Calculated properties

| formula | symmetry | theory | formation energy referenced to the I-42d phases of CuInSe₂ and CuInS₂ [meV atom⁻¹] |
|---|---|---|---|
| monoclinic ordered CuInSe₁.₅S₀.₅ | C2 | r²SCAN+D3(BJ) | 1.630 |